Crystal & Space group & Case & Theory & Remark & Result \\
\hline
Hg$_2$ZnSe$_3$ & P3m1, trigonal & neutral Hg vacancy (VHg) (site 1 of 2), vs. pure elements, 24 atoms/cell & HSE06 & doubtful: it includes the strain energy of another functional's geometry & formation enthalpy 2.7 eV \\
PtO2 & Pa-3 & (111) surface, 8.5 Å film & rMS-RPBEl & doubtful: it includes the strain energy of another functional's geometry & surface energy 1.1 J/m^2 \\
YTi$_6$Sn$_4$ (10$\bar{1}$1) & R$\bar{3}$m, rhombohedral & 9.6-Å-thick slab & r2SCAN & - & average nearest-neighbor distance 2.803 angstrom; film thickness measured between the outermost atomic centers 8.033 angstrom; closest atom–atom distance 2.745 angstrom \\
MnTiF6 & R-3 & neutral Ti interstitial, 32-atom cell, from the pure elements & r2SCAN+rVV10 & doubtful: it includes the strain energy of another functional's geometry & formation enthalpy -0.4 eV \\
MnTe$_2$ & Cmcm, orthorhombic & neutral C at an interstitial site (C$_{i}$), supercell of 24 atoms & vdW-DF2 & - & DOS within ~0.4 eV of E$_F$ 0.439 states/eV per atom; net magnetic moment of the simulation cell (spin only) 0.085 μ_B; maximum local spin moment 3.104 μ_B \\
IrPd$_7$ & Fm$\bar{3}$m, cubic & neutral Ir vacancy (VIr), 32-atom host supercell, Ir-rich regime & r2SCAN+SOC & - & formation enthalpy 1.0 eV \\
Ge5C3 & I-42m & - & rev-vdW-DF2 & - & cell volume per atom 15 Å3/atom \\
Ti$_2$TaMo$_6$ & C2/m, monoclinic & neutral Mo vacancy (VMo) (14-fold site), supercell of 27 atoms & LDA & - & DOS within ~0.4 eV of E$_F$ 0.984 states/eV per atom \\
Mg$_6$ZnHgSe$_6$Te$_2$ & Cm, monoclinic & - & optB86b-vdW+U & - & hole effective mass m$_h$* harmonically averaged over directions 0.326 m₀ \\
Sr$_3$SbO$_6$ & R$\bar{3}$, rhombohedral & Sr-site Y (YSr) (site 1 of 2), site fraction 1/12 & PBEsol & - & DOS within ~0.4 eV of E$_F$ 0.723 states/eV per atom \\
shandite-type Pd$_3$Tl$_2$S$_2$ & - & neutral N at an interstitial site (N$_{i}$), supercell of 28 atoms & LAK & - & DOS within ~0.4 eV of E$_F$ 0.473 states/eV per atom \\
Cs$_2$KRbCa$_4$Bi$_4$ & I4mm, tetragonal & - & PBEsol & - & modulus of rigidity (Hill average) 8.35 GPa; Young's modulus E in the Hill approximation 21.56 GPa; highest zone-center phonon frequency of the computed cell 210.2 cm^-1; formation energy referenced to the P4mm phases of CsRbCa$_2$Bi$_2$ and CsKCa$_2$Bi$_2$ 0.090 meV per atom; Hill-averaged Poisson ratio 0.291; aggregate compressional wave velocity V$_P$ 2.500 km/s \\
Sc4Ga5Al & P4/m & neutral Al-on-Ga antisite (9-fold site), 30-atom cell & PBEsol & - & DOS within ~0.4 eV of E$_F$ 0.486 states/eV per atom \\
GaAlPAs & P3m1, trigonal & P-site Si (SiP), site fraction 1/9 & mTASK & doubtful & net magnetic moment of the simulation cell (spin only) 0.253 μ_B; maximum local spin moment 0.031 μ_B \\
ZrTiFe$_2$ & P4/mmm, tetragonal & - & r2SCAN & - & unit-cell edge length a 3.048 angstrom; lattice parameter c 6.119 angstrom \\
Sc$_2$SbS & R3m, rhombohedral & neutral Sc vacancy (VSc) (site 2 of 2), vs. pure elements, 28 atoms/cell & MS1 & doubtful: it includes the strain energy of another functional's geometry & formation enthalpy 2.2 eV \\
VSn$_2$S$_6$ & R$\bar{3}$, rhombohedral & isolated sheet, 1-layer-thick film & r2SCAN & doubtful: it includes the strain energy of another functional's geometry & heat of formation -0.6 eV atom⁻¹ \\
Cu$_2$FeAlO$_4$ & P$\bar{3}$m1, trigonal & - & r2SCAN & - & heat of formation -1.7 eV atom⁻¹ \\
wurtzite-derived Mg$_2$SbN$_3$ (1 0 0) & Cmc2$_1$, orthorhombic & 10.3-Å-thick slab & HSE12 & - & computed direct band gap 3.125 eV \\
Pt$_4$In & - & slab cut parallel to the (100) plane, ~9 Å thick ({310} of the parent cubic lattice) & optB86b-vdW & - & DOS within ~0.2 eV of E$_F$ 0.912 states/eV per atom \\
Be$_2$Zn$_4$SSe$_5$ & P3m1, trigonal & neutral S antisite on the Se site (SSe) (site 5 of 5), supercell of 48 atoms & r2SCAN & - & computed maximum gap around the Fermi energy 2.355 eV; computed energy of the lowest unoccupied state relative to the highest occupied state 2.355 eV \\
Cu3Mo2O9 & P-1 & Br substituting for O (site 3 of 9), 1 in 18 & vdW-DF-cx & doubtful: it includes the strain energy of another functional's geometry & substitution energy E$_{sub}$ 1.7 eV \\
LiScNiSi & F$\bar{4}$3m, cubic & neutral Li antisite on the Si site (LiSi), vs. pure elements, 32 atoms/cell & vdW-DF2 & - & formation enthalpy 2.2 eV \\
SrCaPd$_4$In$_2$ & P$\bar{6}$m2, hexagonal & - & PBEsol & - & DOS within ~0.4 eV of E$_F$ 0.461 states/eV per atom \\